Calculated properties

Q: What does PBE0-D3(BJ)//ωB97X-D3(BJ) give for electron-attachment-induced dissociation of gaseous SrH into H⁻ and a neutral strontium atom (remark: not checked against measurements)?
A: The thermodynamic energy threshold E_thr at 0 K is 1.17 eV.

Task: estimate the rev-vdW-DF2//r²SCAN+rVV10 result for AlCl3/OH:4H-SiC(0001), with each top-layer Si bonded to a single OH (undissociated, 1.02 molecules/nm²) (remark: not checked against measurements; an idealized termination).
Answer: energy of adsorption from half an isolated Al2Cl6 molecule -0.88 eV